## CdTe (cadmium(II) telluride), -1% (111) biaxial strain
B3LYP results
theoretical band gap Eg: 1.68 eV
experiment: unstrained CdTe (zincblende, F-43m): band gap 1.56 eV (300 K)